First-principles data

Within B3LYP-D4/C-PCM with no outer waters, [MnO$_2$(OH)$_2$] dissolved in water (tetrahedral, doublet) is found to have a manganese–oxo bond distance of 1.563 angstrom and a Mn–O distance to the hydroxido ligand of 1.746 angstrom.